Computed values

crystal, symmetry, case, theory, remark, result
CaCd2Sb2, P-3m1, positive charge carriers (holes), r²SCAN with spin–orbit coupling, "The undoped crystal's own electrons and holes change the coefficient by 10 μV/K or more up to 10¹⁸ per cm³ at 600 K and up to 10¹⁹ at 900 K, and the second set's often at heavier doping and lower temperature too. Those values, of which some even have their sign reversed, hang on the gap, and on giving electrons and holes the same relaxation time. r2SCAN usually makes a gap too narrow. HSE06 gives these bands a gap of 0.56 eV", maximum PF/τ at 300 K with a Seebeck coefficient of at least 100 μV/K in magnitude 4.5 ×10¹⁰ W/(m K² s)
yttrium fluoride carbonate, P-62m, -, r2SCAN meta-GGA, -, powder SHG coefficient 0.40 pm/V; maximum SHG coefficient d for parallel pump and harmonic polarizations 0.58 pm/V; Miller coefficient 0.045 pm/V
Mg2MnSnO6, R3, -, HSE06 hybrid DFT, -, ion-clamped dielectric constant 4.70; refractive index 2.17; birefringence δ 0.030; reflectance in the transparent region below the gap 0.136; electronic polarizability αe 13.6 Å³ per formula unit
ScMg2Rh3, P-3m1, -, r2SCAN meta-GGA, -, ħω_max 42 meV